Computed values

crystal	system	method	remark	result
a-SiO2 slab with 4.1 surface OH per nm²	reaction O-H* + Ru(chd)(CO)3 → O-Ru(CO)3(chd·H)* (Ru(chd)(CO)3 = tricarbonyl(1,3-cyclohexadiene)ruthenium), 1.45 nm² of surface per supercell	HSE06-D3(BJ)//r2SCAN+rVV10	r2SCAN+rVV10 missed its lab check on barriers; an approximate top, which may be no true saddle; one patch of a glass that a learned potential made; the slab has a lower form	energy barrier with respect to the adsorbed state 0.91 eV; transition-state level, with the zero of energy at the separated reactants -0.14 eV
glassy Ta2O5	reaction Ta-O + H2O → Ta-OH + H-O of one molecule with one Ta-O bond, attack on Ta bonded to 6 O, cleaving one 1.92 Å bond to O that bridges 2 Ta at 143°, site chosen for low product energy	PBE0-D3(BJ) on r2SCAN+rVV10 geometries	barely checked against measurements; a learned potential made the glass; other bonds change too; probably about 0.2 eV too low, to judge by coupled cluster on molecules; the search is unsure in glasses with a metal; includes the molecule's move from another atom, where it may react more easily; the attacked bond doesn't fully break	E_a (from the molecule's lowest state next to the bond) 1.19 eV
(0001) surface of β-Si3N4 covered with 6.0 F/nm² and 6.0 NH/nm²	ligand transfer F* + HCl → Cl* + HF, which hands Cl to a top Si atom (originally bonded to 3 N and 1 F), periodic surface cell, 1.50 nm² in area	rev-vdW-DF2//r2SCAN+rVV10	r2SCAN+rVV10 missed its lab check on barriers	reaction barrier with respect to the adsorbed reactant 2.00 eV; relative energy of the transition state, with the separated reactants as zero 1.78 eV; barrier for the reverse step, starting from the adsorbed products 1.41 eV; effective activation energy E_a,eff (largest uphill climb from any state to a later one, desorption included) 2.00 eV
H-covered Si(110)	reaction Ge2H6(g) + H* → GeH3* + GeH4(g) (exchange with a surface group; the molecule's Ge atom gives one of its own H atoms to the leaving group, and takes the surface's) at a surface Si atom, 1.25 nm² cell	HSE06-D3(BJ)//r2SCAN+rVV10	not checked against measurements; a lower path may exist	activation energy with respect to the adsorbed reactant 1.56 eV; ΔE‡ measured from the infinitely separated reactants 1.20 eV; ΔE‡_rev (adsorbed products) 1.63 eV; maximum uphill energy along the full pathway through desorption, from any state to any later one 1.56 eV
adsorbate-free Mo(110)	reaction Me* → CH2* + H* (ligand's decomposition on a metal; following CH4 → Me* + H), slab model with a 1.12 nm² lateral cell	r2SCAN+rVV10	-	activation barrier 0.68 eV; reverse activation energy 0.89 eV
a-Al2O3 slab with 7.2 surface OH per nm²	reaction [C2H5O]* + Mo(PhEt)2 → [C2H5O]Mo(PhEt)* + PhEt (Mo(PhEt)2 = bis(ethylbenzene)molybdenum) at a full inhibitor layer of ethanol (bound by EtOH + OH* → C2H5O* + H2O; 5.4 per nm²), less one molecule per cell,, 1.11 nm² of surface per supercell	HSE06-D3(BJ)//r2SCAN+rVV10	not checked against measurements; crowded by its periodic images; from a constrained structure, not a true saddle; one patch of a glass that a learned potential made; the slab has a lower form; the top may be a constrained point on the way into the layer	energy barrier with respect to the adsorbed state 3.18 eV
unpassivated, adsorbate-free Ge(001) surface, 2×1	reaction Al (adatom) + Ge (top layer) → Al (top layer) + Ge (adatom) (an adatom's exchange into the top layer), slab model with a 2.56 nm² lateral cell	HSE06-D3(BJ)//r2SCAN+rVV10	not checked against measurements	activation barrier 0.62 eV; reverse activation energy 0.59 eV
fluorinated (10-10) facet of wurtzite-phase ZnO carrying 11.9 F per square nanometre	ligand transfer F* + Zn(C2H5)2 → C2H5* + ZnF(C2H5), which hands C2H5 to a top Zn atom (originally bonded to 4 F and 1 O), periodic surface cell, 1.34 nm² in area	r2SCAN+rVV10	this method missed its lab check on barriers; its electronic state is in doubt; other bonds change too; the saddle may be that of another motion; the surface is metastable, as it has a lower form	reaction barrier with respect to the adsorbed reactant 0.21 eV; effective activation energy E_a,eff (largest uphill climb from any state to a later one, desorption included) 1.06 eV
glassy HfO2	reaction Hf-O + NH3 → Hf-NH2 + H-O of one molecule with one Hf-O bond, at one representative 2.2 Å Hf–O bond, attacked Hf coordinated by 6 O, leaving O by 4 Hf at 99°, 102° and 105° to that bond	r2SCAN+rVV10	barely checked against measurements; a learned potential made the glass; other bonds change too; probably about 0.2 eV too low, to judge by coupled cluster on molecules; the search is unsure in glasses with a metal; includes the molecule's move from another atom, where it may react more easily; the attacked bond doesn't fully break	E_a (from the molecule's lowest state next to the bond) 3.06 eV
AlN(0001) with a mixed 3:1 NH2:NH3 termination, one group on every top Al atom	reaction Ru(cymene)(chd) → Ru(cymene)* + chd (Ru(cymene)(chd) = (1,3-cyclohexadiene)(p-cymene)ruthenium), 1.00 nm² of surface per supercell	r2SCAN+rVV10	this method missed its lab check on barriers; a lower path may exist; crowded by its periodic images; from a constrained structure, not a true saddle; the polar slab has an unscreened field	energy barrier with respect to the adsorbed state 2.99 eV
Ge(001) 2×1 surface without co-adsorbates	reaction PH2* → PH* + H* (decomposition of an adsorbed fragment; the group's H moves to a surface Ge atom that is bonded to its site, and its P atom bonds to a surface Ge atom that is bonded to its site) at neighbouring atoms of two dimers in one row (Ge-PH2 and Ge-H), slab model with a 2.56 nm² lateral cell	r2SCAN+rVV10	this method missed its lab check on barriers	activation barrier 0.83 eV; reverse activation energy 0.90 eV
bare GaAs(110) surface	etch step (*AsF)(*F)GaF2 → the surface without it + GaF3(g) (GaF3 leaving; once the site has reacted with 3 F2), periodic surface cell, 1.35 nm² in area	ωB97M-V//r2SCAN+rVV10	not checked against measurements; the products lie above the transition state; the saddle covers only part of the step	activation barrier 0.34 eV; effective activation energy E_a,eff (largest uphill climb from any state to a later one, desorption included) 1.45 eV
otherwise H-terminated Si(001)-(2×1) with rebonded SB steps	reaction SiHCl3(g) → SiHCl2* + Cl* (dissociative adsorption; SiHCl2 goes to the Ge atom and Cl to the Si atom) at two neighbouring rebonded atoms at a step's foot (bare Si and bare Ge), slab model with a 4.73 nm² lateral cell	r2SCAN+rVV10	this method missed its lab check on barriers	activation energy with respect to the adsorbed reactant 0.22 eV; ΔE‡ measured from the infinitely separated reactants -0.17 eV; reverse activation energy 2.12 eV; max(E_j − E_i) over all states i and later states j of the reaction path 0.22 eV
clean tungsten (110) surface	reaction EtSH → C2H5S* + H* (by C-H scission; EtSH = ethanethiol), 1.13 nm² of surface per supercell	RPBE//r2SCAN+rVV10	r2SCAN+rVV10 missed its lab check on barriers	energy barrier with respect to the adsorbed state 0.93 eV; transition-state level, with the zero of energy at the separated reactants 0.04 eV
adsorbate-free Rh(111)	reaction OMe* + H* → MeOH (ligand's removal by adsorbed hydrogen; following MeOH → OMe* + H*), slab model with a 0.99 nm² lateral cell	rev-vdW-DF2//r2SCAN+rVV10	not checked against measurements; its electronic state is in doubt; r2SCAN+rVV10's magnetism here may be an artefact	activation barrier 0.96 eV; ΔE‡_rev (adsorbed products) 0.83 eV
a-TiO2 slab with 4.1 surface OH per nm²	reaction O-H* + Hf(MeCp)2Me(OMe) → O-Hf(MeCp)2(OMe)* + CH4 (Hf(MeCp)2Me(OMe) = methoxo(methyl)bis(methylcyclopentadienyl)hafnium), 1.46 nm² of surface per supercell	ωB97M-V//r2SCAN+rVV10	r2SCAN+rVV10 missed its lab check on barriers; one patch of a glass that a learned potential made	energy barrier with respect to the adsorbed state 0.58 eV; transition-state level, with the zero of energy at the separated reactants -1.17 eV
SiC (4H polytype, (0001) surface, one OH bound to each top Si)	reaction O-H* + Ru(tmm)(CO)3 → O-Ru(CO)3(tmm·H)* (Ru(tmm)(CO)3 = tricarbonyl(trimethylenemethane)ruthenium), 0.98 nm² of surface per supercell	rev-vdW-DF2//r2SCAN+rVV10	r2SCAN+rVV10 missed its lab check on barriers; on the hexagonally stacked one of this polytype's two terraces	energy barrier with respect to the adsorbed state 1.94 eV; transition-state level, with the zero of energy at the separated reactants 1.55 eV
bare beta-Mo2N(001)	etch step HBr(g) → Br (on 2 Mo) + H (on 1 N) (HBr splitting its H-Br bond, starting over Mo and N), periodic surface cell, 1.44 nm² in area	r2SCAN+rVV10	not checked against measurements; r2SCAN+rVV10's magnetism here may be an artefact; the surface is metastable, as it has a lower form	reaction barrier with respect to the adsorbed reactant 0.02 eV; relative energy of the transition state, with the separated reactants as zero -0.49 eV; reverse activation energy 1.53 eV; largest cumulative energy rise between any state and a later one on the reaction pathway 0.02 eV
clean 2×1 Si(001) with all top-layer sites occupied by germanium	reaction Sb (second layer) + Ge (top layer) → Sb (top layer) + Ge (second layer) (direct exchange between the top two layers; the two bonded atoms swap places directly, with no adatom or vacancy to help), slab model with a 2.36 nm² lateral cell	rev-vdW-DF2//r2SCAN+rVV10	not checked against measurements; its electronic state is in doubt	activation barrier 0.82 eV; reverse activation energy 1.34 eV; max(E_j − E_i) over all states i and later states j of the reaction path 0.90 eV